DFT results

We ran rev-vdW-DF2 on SiH adsorbed on O-precovered Ru(0001) with 11.8 O atoms per nm² (1.02 nm² cell) (remark: this method missed its lab check on clean surfaces) and found that its E_f (vs. SiH4(g), H2(g)) is -0.65 eV and its coverage-induced change in adsorption energy from the clean surface (positive if weaker) is 0.99 eV.
We ran RPBE//rev-vdW-DF2 on NH2 on Ir(111) with 1.9 preadsorbed MeCp ligands per nm² (1.61 nm² cell) (remark: the same calculation in rev-vdW-DF2 missed its lab check on clean surfaces) and found that its E_f (vs. NH3(g), H2(g)) is 0.44 eV.
When HfNCl3/HfN(100) with mixed Hf/N termination is calculated with optB88-vdW//rev-vdW-DF2 (remark: the same calculation in rev-vdW-DF2 missed its lab check), the ΔE_form (ref. Hf(s), HCl(g), NH3(g), H2(g)) is -8.85 eV.
When Al(CH3CH(CH2)CH3)F adsorbed on Al/Ni-terminated NiAl(110) is calculated with optB88-vdW//rev-vdW-DF2 (remark: the same calculation in rev-vdW-DF2 missed its lab check), the ΔE_form (ref. Al(s), CH4(g), HF(g), H2(g)) is -0.53 eV.
When interstitial O in amorphous InGaZnO4 (cooled at 3 K/ps) (at a site where it rests at charge 0 as a peroxide ion, with O bonded to Zn at 2.08 Å, Ga at 2.20 Å, Zn at 2.21 Å, and O bonded to Ga at 1.93 Å, In at 2.20 Å, Fermi level at the conduction band minimum, against ½O2) is calculated with r2SCAN meta-GGA (remark: a learned potential made the glass; not checked against measurements, and a related check on crystals missed; one site in one model), the energy of formation for charge state 0 is 0.55 eV and the energy of formation for charge state -2 is -0.63 eV.
When Mo(321) with adsorbed cyclo-CCCCHCHCH is calculated with r²SCAN+rVV10//rev-vdW-DF2 (remark: the same calculation in rev-vdW-DF2 missed its lab check), the E_f (vs. CH4(g), H2(g)) is 6.08 eV.
We ran optB88-vdW//rev-vdW-DF2 on atomic C surface species on the Si-terminated (111) face of CoSi2 (remark: the same calculation in rev-vdW-DF2 missed its lab check; the surface itself rearranges) and found that its E_f (vs. CH4(g), H2(g)) is 2.82 eV.
We ran optB88-vdW//rev-vdW-DF2 on NH2/TiN(100) with mixed N/Ti termination (remark: the same calculation in rev-vdW-DF2 missed its lab check) and found that its E_f (vs. NH3(g), H2(g)) is -0.44 eV.
When Rh(CH2CHCH2)2 adsorbed on Rh(111) precovered with 5.7 CO per nm² (1.57 nm² cell) is calculated with r²SCAN+rVV10//rev-vdW-DF2 (remark: the same calculation in rev-vdW-DF2 missed its lab check on clean surfaces; the slab's lower magnetic state isn't used), the formation energy relative to Rh(s), CH4(g) and H2(g) is 5.05 eV.
We ran r²SCAN+rVV10//rev-vdW-DF2 on Al(acac) adsorbed on Al/Ir-terminated IrAl(110) (acac: acetylacetonate) (remark: the same calculation in rev-vdW-DF2 missed its lab check) and found that its ΔE_form (ref. Al(s), CH4(g), H2O(g), H2(g)) is 1.95 eV.
When the HCO–TiSi2(131) adsorption system (Strukturbericht C54 substrate, Si/Ti termination, Miller indices in the a < b < c setting) is calculated with optB88-vdW//rev-vdW-DF2 (remark: the same calculation in rev-vdW-DF2 missed its lab check), the formation energy E_f with respect to gaseous CH4, H2O and H2 is 0.33 eV.
We ran HISS on amorphous indium gallium zinc oxide (In:Ga:Zn = 2:3:1 in atomic ratio) with interstitial oxygen (at a site where it rests at charge 0 as a peroxide ion, with O bonded to In at 2.13 Å, In at 2.19 Å, and O bonded to Ga at 2.00 Å, Zn at 2.01 Å, Fermi level at the conduction band minimum, against ½O2) (remark: a learned potential made the glass; not checked against measurements, and a related check on crystals missed; a single hole may be bound too weakly; one site in one model) and found that its energy of formation for charge state -1 is 0.60 eV.